DFT results

formula & symmetry & functional & result \\
\hline
W$_{2}$VSi$_{6}$ & Immm, #71 & rev-vdW-DF2 & D(E) averaged from about 0.2 eV below to about 0.2 eV above E$_{F}$ 0.306 states/eV per atom \\
CsLi2Br3 & P-4m2 & DFT (LDA) & wavenumber of the lowest-lying optical phonon at the Brillouin zone centre (negative if imaginary) 50.79 cm^-1 \\